[LDA] KNiO6I (No. 149), +1.2% [0001] uniaxial strain: cell volume per atom = 14.0 Å^3/atom